## LiTl2V3F12 (space group R-3m)
r2SCAN+U results
magnetic moment: 0.33 μB per atom

## LaMnRuAs$_{2}$ (space group I-4m2)
DFT-r2SCAN results
magnetic moment: 0.00 μB per atom

## W$_{7}$Co$_{6}$ (space group R-3m)
DFT-r2SCAN results
magnetic moment: 0.00 μB per atom

## WCr$_{2}$Pt$_{8}$ (space group Immm)
DFT-r2SCAN results
magnetic moment: 0.00 μB per atom

## Am(OH)2Cl (space group P21/m)
DFT-r2SCAN results
magnetic moment: 0.00 μB per atom

## SrCo2Ga2 (space group Fddd)
DFT-r2SCAN results
magnetic moment: 0.00 μB per atom

## TiNbMn$_{4}$ (space group R3m)
DFT-r2SCAN results
magnetic moment: 0.67 μB per atom

## Cs$_{2}$Cu$_{2}$NpSe$_{4}$ (space group C2/m)
r2SCAN+rVV10 results
magnetic moment: 0.00 μB per atom

## half-Heusler YbPdBi
r2SCAN+rVV10 results
magnetic moment: 0.00 μB per atom

## Sc5Si2Se2 (space group Cmce)
DFT-r2SCAN results
magnetic moment: 0.25 μB per atom

## Hf$_{4}$CoNi (space group I422)
DFT-r2SCAN results
magnetic moment: 0.18 μB per atom

## Sc$_{4}$Co (space group I4$_{1}$/amd)
DFT-r2SCAN results
magnetic moment: 0.17 μB per atom

## PbEu$_{3}$I$_{8}$ (space group P3m1)
r2SCAN+rVV10 results
magnetic moment: 1.75 μB per atom

## Cs2Li2SrF7 (space group C2/m)
DFT-r2SCAN results
magnetic moment: 0.08 μB per atom

## Mg$_{14}$MnBi (space group Amm2)
DFT-r2SCAN results
magnetic moment: 0.00 μB per atom

## KNpF$_{6}$ (space group P-31c)
r2SCAN+U results
magnetic moment: 0.25 μB per atom

## NpPt (space group Cmcm)
DFT-r2SCAN results
magnetic moment: 0.00 μB per atom

## Li2HgMnCl6 (space group R3)
r2SCAN+U results
magnetic moment: 0.00 μB per atom

## MgMn5I12 (space group C2/m)
r2SCAN+U+rVV10 results
magnetic moment: 0.28 μB per atom

## Y$_{8}$Zn$_{2}$Ga (space group C2/m)
DFT-r2SCAN results
magnetic moment: 0.06 μB per atom

## FeNi4Pt7 (space group P-1)
DFT-r2SCAN results
magnetic moment: 0.77 μB per atom

## KRa$_{4}$F$_{10}$ (space group I4/m)
DFT-r2SCAN results
magnetic moment: 0.07 μB per atom

## Ba4PuN5 (space group I4, #79)
DFT-r2SCAN results
magnetic moment: 0.00 μB per atom

## LiMnAlO4 (space group Imma)
r2SCAN+U results
magnetic moment: 0.00 μB per atom

## Al$_{2}$TiBr$_{8}$ (space group Pnnm)
r2SCAN+U+rVV10 results
magnetic moment: 0.00 μB per atom

## Tl$_{3}$Ce$_{2}$NpS$_{6}$ (space group C2/m)
r2SCAN+rVV10 results
magnetic moment: 0.50 μB per atom

## Cs$_{2}$IrO$_{2}$Cl$_{4}$ (space group I4/mmm)
r2SCAN+rVV10 results
magnetic moment: 0.11 μB per atom

## ZrTi$_{2}$InB (space group P4/mmm)
DFT-r2SCAN results
magnetic moment: 0.00 μB per atom

## LiPtF$_{6}$ (space group P-31c)
DFT-r2SCAN results
magnetic moment: 0.12 μB per atom

## FeSn$_{2}$F$_{6}$ (space group P2$_{1}$/c)
r2SCAN+U results
magnetic moment: 0.00 μB per atom

## CeVSbO$_{6}$ (space group P-31c)
r2SCAN+U results
magnetic moment: 0.22 μB per atom

## V$_{3}$BO$_{6}$ (space group Pnma)
r2SCAN+U results
magnetic moment: 0.60 μB per atom